{"formula": "C:H glass (32 at.% H, 2.707 g/cc)", "xc": "r2SCAN+rVV10", "remark": "a learned potential made the glass", "Young's modulus [GPa]": 513.230, "mean coordination": 3.762, "mean bond length [Å]": 1.507, "formation energy [eV/atom]": 0.326, "pressure [GPa]": 26.484}